polar orthorhombic (Pca21) HfO2 with Pb on 9.38% of the cation sites and compensating vacancies on 4.69% of the O sites, stress-free, one quasi-random Hf29Pb3O61 cell, uniform polarization reversal with oxygen crossing the cation planes, through Pbcm / r2SCAN+rVV10 (remark: not checked against measurements) / energy barrier to polarisation reversal, ΔEb 128.4 meV per formula unit / relative energy of the reversed state (initial state = 0, dopants not redistributed) 0.7 meV per formula unit / switched charge density along c divided by two (Ps) 62.8 μC cm⁻²
SiGe (F-43m) at 6.25% Sb occupancy of the Ge site (1.5×10²¹ Sb atoms per cm³), ordered alloy, neutral dopants in a periodic supercell, undoped r2SCAN lattice parameters, without SOC / HSE06 on r2SCAN geometries (remark: not checked against measurements) / L-valley energy relative to the conduction band minimum in the undoped host 0.426 eV / L-valley energy shift with respect to the CB edge due to doping 0.046 eV
the gas-phase ion-pair formation e⁻ + Ga(vinyl)2 → Ga(vinyl)⁺ + C2H3⁻ + e⁻ / ωB97M-V//ωB97X-D3(BJ) (remark: not checked against measurements) / thermodynamic energy threshold E_thr at 0 K 8.89 eV
amorphous Si3N4 with 4.3 NH2 and 4.3 NH per 100 Å² of surface, reaction C3H7Cl2Si* + H* → C3H8 + Cl2Si* at a full inhibitor layer of trichloro(propyl)silane (bound by Si(nPr)Cl3 + H* → SiC3H7Cl2* + HCl; 2.6 per nm²), simulation cell cross-section 1.16 nm² / rev-vdW-DF2//r2SCAN+rVV10 (remark: r2SCAN+rVV10 missed its lab check on layers' densities and losses; its edge-sharing tetrahedra may be unusually reactive; one patch of a glass that a learned potential made; the slab has a lower form) / activation energy barrier 3.16 eV / ΔEr (products adsorbed on the surface) 0.49 eV / energy of reaction to the separated products 0.55 eV / by-product desorption energy 0.06 eV
Si + Ag system (two neutral atoms in free space), head-on impact, CM-frame energies, lowest electronic state obtained / scalar-relativistic LDA (remark: not checked against measurements) / distance of closest approach at 1 eV 1.712 Å / distance of closest approach at 3 eV 1.630 Å / distance of closest approach at 10 eV 1.459 Å / distance of closest approach at 30 eV 1.247 Å / distance of closest approach at 100 eV 0.999 Å / distance of closest approach at 300 eV 0.776 Å
Lu5Pb3 [P63/mcm], r2SCAN structure / HSE06 + Boltzmann transport with a constant relaxation time (remark: the same calculation in r2SCAN missed its lab check on Hall coefficients for a constant mean free path) / 295 K ordinary Hall coeff. (low field, B along a, − for electrons, + for holes) -17.1 ×10⁻¹⁰ m³/C / ordinary part of the weak-field Hall coefficient at 295 K for H//c (RH < 0 if electron-like) -2.67 ×10⁻¹⁰ m³/C / ordinary ⟨RH⟩ (295 K, B → 0, orientation average) -12.3 ×10⁻¹⁰ m³/C
pristine (100) surface of TiN, reaction C4H9S* + H2 → BuSH + H* at a full inhibitor layer of butanethiol (bound by BuSH → C4H9S* + ½ H2; 5.6 per nm²), 1.78 nm² supercell, gas pressure 10 Pa / transition-state theory on r2SCAN+rVV10 (remark: this method missed its lab check on layers' densities and losses; with estimated vibrations) / EA (Arrhenius) for volatile product desorption at 250 °C 0.81 eV / log10 of the prefactor of desorption of the gaseous product in s⁻¹ at 250 °C 18.9 / common logarithm of k_des in s⁻¹ for the volatile product at 250 °C 11.1
amorphous Ga2O3, Ga atom (neighbours O at 1.81, 1.86, 1.88 and 1.96 Å; nearest metal Ga at 3.17 Å; 2.65 Å from the defect) at interstitial H (charge +1; as a hydroxyl; nearest metals Ga at 2.3 Å, Ga at 2.6 Å, Ga at 2.7 Å, Ga at 2.8 Å and Ga at 2.9 Å) / HSE06 ΔSCF on r2SCAN geometries (remark: not checked against measurements; a learned potential made the glass; includes a lasting rearrangement of the glass; without the cell's charged background, about 0.2 eV higher per unit of positive charge) / ΔBE(Ga 2p) relative to the Ga mean in the defect-free film 0.77 eV